Calculated properties

LAK on r²SCAN geometries run on amorphous InGaZnO4, O atom (neighbours Ga at 1.93 Å (which has 5 O), In at 2.22 Å (5 O), In at 2.27 Å (4 O), In at 2.34 Å (6 O); 2.65 Å from the defect) at an O vacancy (charge +1; the missing O was bonded to 1 In and 3 Zn; nearest metals Zn at 2.0 Å, In at 2.1 Å, Zn at 2.2 Å, Zn at 2.5 Å and Zn at 3.4 Å) (remark: not checked against measurements; a learned potential made the glass; it may ionize in a larger cell; this form is never the stable one in HSE06) finished: contact hyperfine parameter for O-17 = -89.0 MHz, ¹⁷O hyperfine principal value (smallest in magnitude) = -79.0 MHz, intermediate-magnitude principal value of the ¹⁷O hyperfine tensor = -79.0 MHz, largest-magnitude ¹⁷O A-tensor principal component = -108 MHz